Q: What does HSE06@PBE give for TaNbO5 (tantalum niobium oxide) (space group Pmm2, no. 25) (-1% uniaxial strain parallel to [001])?
A: The theoretical energy gap is 3.8 eV.

In the lab, Si (Fd-3m) shows a shear modulus of 65.97 GPa (298 K), a Young's modulus of 162 GPa, a Poisson's ratio of 0.23 (substrate, approximate) and a microindentation hardness of 1150 kgf/mm², or 11.28 GPa. In the lab, Si (cubic, Fd-3m) shows a longitudinal speed of sound of 9 km/s.
Task: estimate the EDIP (force field) result for hexagonal diamond Si (space group P63/mmc).
Answer: Hill shear modulus 64.45 GPa, Hill Young's modulus E_H 159.3 GPa, E − E(Ia-3) -224.4 meV/atom, Poisson's ratio (Voigt–Reuss–Hill average) 0.236, theoretical Vickers hardness (H_v, empirical model) 9.732 GPa and polycrystalline P-wave velocity 8.946 km s⁻¹

Task: estimate the r²SCAN result for BaSrZr2O6 (barium strontium zirconium oxide) (space group Cmmm, no. 65).
Answer: theoretical energy gap 3.7 eV

Q: What does MACE-MPA-0 (machine-learned potential) give for ScAl3O6 (scandium aluminum oxide) (space group Cm, no. 8) (remark: without LO-TO splitting)?
A: The highest phonon wavenumber at q = 0 (without LO–TO splitting) is 792 1/cm.